Calculated properties

Pt2Al3Si (#160), (01-12) surface plane by r2SCAN → E_surf 1.30 J/m²
NiCoO2 (#166) by r2SCAN → modulus of rigidity (G) 83 GPa, elastic modulus 220 GPa
MnFeIn2O6 (#59) by r2SCAN+U → density ρ 6.18 g/cm3, formation energy with respect to competing phases 5 meV atom⁻¹
gallium selenide (GaSe) (#45) by r2SCAN+rVV10 → density ρ 5.34 g/cm3, formation energy with respect to competing phases 130 meV atom⁻¹, energy of cohesion 3.40 eV atom⁻¹; vs expt.: GaSe (hexagonal, layered): density = 5.03 g/cm³
LaCo2AlO5 (#1) by r2SCAN+U → max. atomic moment 2.59 μ_B, Js 0.00 T, energy by which FM order is favored over the best competing order -39 meV per magnetic atom
CrMoF7 (#15) by r2SCAN+U+rVV10 → total magnetic moment per atom 0.00 Bohr magnetons per atom
Co3Pd4Be5 (P4/mmm) by r2SCAN → formation energy from the elements -0.41 eV atom⁻¹
BiGaO3 (#38) by r2SCAN → density ρ 7.89 g/cm3, energy of cohesion 4.38 eV atom⁻¹
1T-titanium diselenide by r2SCAN+D4 → formation energy from the elements -1.31 eV atom⁻¹
tellurium trioxide (TeO3) (#15), (021) surface plane by r2SCAN (remark: may be polar) → E_surf 0.52 J/m²
NiIn2Sb3 (#3) by PET-MAD, harmonic, on a structure that the potential relaxed and DFT didn't → lowest Γ-point optical phonon frequency from a machine-learned potential (negative if imaginary) 12 cm^-1, highest Γ-point phonon frequency without LO-TO splitting (machine-learning potential) 261 cm^-1, phonon ω_min over cell-doubling q (ML potential, < 0 if imaginary) 7 cm^-1, largest imaginary phonon frequency from a machine-learning potential (given as negative, 0 if none) 0 cm^-1, upper limit of the phonon spectrum predicted by an ML potential 263 cm^-1, average phonon frequency from a machine-learning interatomic potential 125 cm^-1
SbB2CO6 (#1) by r2SCAN+rVV10 → density ρ 3.28 g/cm3, formation energy with respect to competing phases 85 meV atom⁻¹, energy of cohesion 5.92 eV atom⁻¹, DOS(EF) 0.04 per eV per atom
Ti8MnAl7 (#139), double counting: fixed, kelvin: 600 by PBEsol+DMFT at 600 K with a fixed double counting, paramagnetic → computed paramagnetic-phase band gap from dynamical mean-field theory 0.0 eV, effective mass enhancement from dynamical mean-field theory 1.30, Sommerfeld coefficient γ per formula unit from DMFT 46.6 mJ/(mol K²), largest screened local moment along one axis from paramagnetic DMFT 0.40 μ_B, largest equal-time local moment ⟨m_z²⟩^(1/2) from dynamical mean-field theory (DMFT) 2.05 μ_B
Mo3Fe4Si4 (Immm) by r2SCAN → max. atomic moment 2.30 μ_B, Js 0.00 T, magnitude of the spin polarisation P at the Fermi energy 0.00 %, energy by which FM order is favored over the best competing order -36.8 meV per magnetic atom
Hf6V2Ge (#164) by r2SCAN → total magnetic moment per atom 0.00 Bohr magnetons per atom
CdMn2UO6 (#2) by r2SCAN+U → total magnetic moment per atom 0.00 Bohr magnetons per atom